DFT results

1. KB₂C₄N (space group #2): r²SCAN+rVV10 bulk elastic modulus 92 GPa
2. BaVF₇ (space group #205): DFT-r2SCAN bulk elastic modulus 55 GPa
3. Cu₂B₄O₇ (space group #110): r²SCAN+U bulk elastic modulus 64 GPa
4. Ba₅W₄O₁₅ (space group #164): r²SCAN+rVV10 bulk elastic modulus 146 GPa
5. Nb₂VS₄ (space group #58): DFT-r2SCAN bulk elastic modulus 102 GPa
6. LiNbSiO₅ (space group #14): DFT-r2SCAN bulk elastic modulus 114 GPa
7. Nd₂(C₂H₁₀N₂)(SO₄)₄ (space group #2): r²SCAN+D4 bulk elastic modulus 46 GPa
8. LaAlSi2S6 (space group R3): DFT-r2SCAN bulk elastic modulus 26 GPa
9. MgZnSiO₄ (space group #74): DFT-r2SCAN bulk elastic modulus 181 GPa
10. Al₂Te₃ (aluminum telluride) (space group #169): DFT-r2SCAN bulk elastic modulus 26 GPa
11. Mg₂PtSi (space group #194): DFT-r2SCAN bulk elastic modulus 109 GPa
12. NbMo₆S₈ (space group #2): DFT-r2SCAN bulk elastic modulus 66 GPa
13. MnFe6Co4Al (space group P4/nmm): DFT-r2SCAN bulk elastic modulus 186 GPa
14. RuSi₂ (space group #64): DFT-r2SCAN bulk elastic modulus 201 GPa
15. Pt₃Ag₅Ga (space group #164): DFT-r2SCAN bulk elastic modulus 134 GPa
16. Ge₃SeS₂ (space group #12): r²SCAN+rVV10 bulk elastic modulus 35 GPa